Simulation summary

## Pd4Ni in I4/mmm, +2% uniaxial strain along [110], other dimensions held
PBEsol results
density of states within about 0.2 eV of the Fermi energy: 1.652 states/eV per atom
electron spin polarization in an energy window around E_F: -42.40 %
largest local magnetic moment (spin contribution): 0.929 μB
energy relative to the unstrained structure: 4.519 meV/atom
uniaxial stress (tension positive): 5.032 GPa

## CaPt3Cu2 in P6/mmm
HSE06 results
remark: doubtful
density of states within about 0.2 eV of the Fermi energy: 0.251 states/eV per atom

## Ta4Mo in R-3m
TPSS results
density of states within about 0.2 eV of the Fermi energy: 1.049 states/eV per atom

## La2Ge2Se in R-3m, external pressure of 8 GPa
r2SCAN+SOC results
density of states within about 0.2 eV of the Fermi energy: 0.317 states/eV per atom

## CuSiS3 in C2/m
rVV10 results
density of states within about 0.2 eV of the Fermi energy: 0.502 states/eV per atom
electron spin polarization in an energy window around E_F: -32.74 %
Voigt–Reuss–Hill shear modulus: 16.45 GPa
VRH-averaged elastic modulus E: 41.49 GPa
largest local magnetic moment (spin contribution): 0.189 μB
ν_H: 0.261

## NbPt3 in Pm-3m, fixed NbRh3 cell
WC results
density of states within about 0.2 eV of the Fermi energy: 1.230 states/eV per atom
average v_F: 2.775 10⁵ m/s

## TaPd2Cu in I4/mmm
r2SCAN results
density of states within about 0.2 eV of the Fermi energy: 0.490 states/eV per atom
average v_F: 2.735 10⁵ m/s
directionally averaged bare plasma frequency: 2.910 eV
Drude plasma frequency for light polarized in the basal plane: 3.132 eV
directionally averaged resistivity–mean free path product: 23.29 10⁻¹⁶ Ω m²
basal-plane ρλ: 22.39 10⁻¹⁶ Ω m²

## Al4RhNi in I4/mmm, fixed Mg4RhNi cell
HSE06 results
density of states within about 0.2 eV of the Fermi energy: 0.363 states/eV per atom